- a-InGaZnO (In:Ga:Zn = 2:1:3), Zn atom (bonded to 4 O; to 5 O without the defect; 3.74 Å from the defect) at interstitial H (charge -1; as H on metal; nearest metals Zn at 1.6 Å, Zn at 1.7 Å, Ga at 2.5 Å, Zn at 2.5 Å and Ga at 3.0 Å): r²SCAN (remark: not checked against measurements; a learned potential made the glass; usually not the lowest form at this charge; without the cell's charged background, about 0.2 eV higher per unit of positive charge; with the core hole its sign may differ) initial-state Zn 1s binding-energy shift (relative to its element's mean in the defect-free film) -0.13 eV, initial-state Zn 1s binding-energy shift (relative to the same atom without the defect) 0.11 eV
- amorphous Ga-Zn mixed oxide with a molar Ga-to-Zn ratio of 1:2, Zn atom (bonded to 4 O; 3.88 Å from the defect) at interstitial H (charge -1; as H on metal; nearest metals Zn at 1.6 Å, Zn at 1.7 Å, Ga at 2.5 Å, Zn at 2.9 Å and Zn at 2.9 Å): r²SCAN (remark: not checked against measurements; a learned potential made the glass; usually not the lowest form at this charge; includes a lasting rearrangement of the glass; without the cell's charged background, about 0.2 eV higher per unit of positive charge; with the core hole its sign may differ) initial-state Zn 1s binding-energy shift (relative to its element's mean in the defect-free film) -0.55 eV, initial-state Zn 1s binding-energy shift (relative to the same atom without the defect) 0.08 eV
- amorphous Ga-Zn mixed oxide with a molar Ga-to-Zn ratio of 1:1, Zn atom (bonded to 4 O; 2.90 Å from the defect) (the lower in shift of 2 such) at interstitial H (charge -1; as H on metal; nearest metals Zn at 1.6 Å, Zn at 1.8 Å, Ga at 2.8 Å, Zn at 2.9 Å and Zn at 2.9 Å): r²SCAN (remark: not checked against measurements; a learned potential made the glass; usually not the lowest form at this charge; without the cell's charged background, about 0.2 eV higher per unit of positive charge; with the core hole its sign may differ) initial-state Zn 1s binding-energy shift (relative to its element's mean in the defect-free film) -0.05 eV, initial-state Zn 1s binding-energy shift (relative to the same atom without the defect) -0.09 eV
- a-InGaZnO (In:Ga:Zn = 1:3:6), Zn atom (bonded to 4 O; 2.31 Å from the defect) at interstitial H (charge +1; as a hydroxyl; nearest metals Zn at 2.3 Å, Zn at 2.4 Å, Zn at 2.8 Å, Zn at 2.9 Å and In at 2.9 Å): r²SCAN (remark: not checked against measurements; a learned potential made the glass; without the cell's charged background, about 0.2 eV higher per unit of positive charge; with the core hole its sign may differ) initial-state Zn 1s binding-energy shift (relative to its element's mean in the defect-free film) 0.49 eV, initial-state Zn 1s binding-energy shift (relative to the same atom without the defect) 0.23 eV
- amorphous In-Zn mixed oxide with a molar In-to-Zn ratio of 1:2, Zn atom (bonded to 5 O; 3.79 Å from the defect) at an O vacancy (charge +2; the missing O was bonded to 2 In and 2 Zn; nearest metals Zn at 2.1 Å, Zn at 2.3 Å, In at 2.4 Å, In at 2.4 Å and Zn at 2.8 Å): r²SCAN (remark: not checked against measurements; a learned potential made the glass; includes a lasting rearrangement of the glass; without the cell's charged background, about 0.2 eV higher per unit of positive charge; with the core hole its sign may differ) initial-state Zn 1s binding-energy shift (relative to its element's mean in the defect-free film) -0.19 eV, initial-state Zn 1s binding-energy shift (relative to the same atom without the defect) 0.05 eV